Computed values

r²SCAN predicts that cubic AsPdY [No. 216] has a lowest optical phonon frequency at Γ (imaginary shown as negative) of 144.8 cm^-1.
GGA-PBEsol predicts that rhombohedral AsPSc2 [No. 166] has a formation energy from the elements of -1.47 eV/atom.
SevenNet-l3i5 (machine-learned potential) predicts that CuGaSe2 [P-4m2] has a lowest optical phonon frequency at Γ (imaginary shown as negative) of 66.63 cm^-1.
MACE-MPA-0 (machine-learned potential) predicts that rhombohedral Cd3Hg2S4Se [No. 160] has a formation energy from the elements of -0.44 eV/atom.
r²SCAN gives Cu3AgCl4 [I-42m] (+1.6% biaxial strain in the (001) plane) a strain energy of 0.651 meV atom⁻¹ and an avg. in-plane stress (+ = tension) of 0.313 GPa.
HSE gives hexagonal BiS2Ti [No. 187] a net magnetization of 0.24 μ_B/atom.
r²SCAN gives monoclinic AcNa2ScSe4 [No. 10] an avg. NN distance at the Sc site (6 neighbors) of 2.806 Å.
GGA-PBEsol gives NbNi3Al4 [Pm] a cell volume per atom of 13.3 A^3/atom.
PET-OMAD-S (machine-learned potential) gives tetragonal AuCu2La [No. 123] (remark: doubtful: it relaxed to a cell whose proportions differ from the given one's by over 8%) a C11 of 107.1 GPa, a C12 of 92.57 GPa, a C13 of 52.54 GPa, a C33 of 84.06 GPa and a C44 of -12.03 GPa.
HSE gives monoclinic Al4LuS8Sc [No. 12] (remark: without LO-TO splitting) an ω_max(Γ) of 395 cm^-1.
HSE gives monoclinic CdS3TeZn3 [No. 8] a cell volume per atom of 23.4 A^3/atom.
HSE predicts that tetragonal Al2Te4Zn [No. 111] has a calculated electronic band gap of 2.30 eV.